Computed values

niobium volume diffusion in crystalline fcc iridium by DFT (PBEsol) (remark: the same calculation in r2SCAN missed its lab check) → energy difference between substitutional Nb and the most stable state of Nb there 0.00 eV, energy of the Nb–vacancy complex on Ir sites above the most stable Nb configuration there 1.79 eV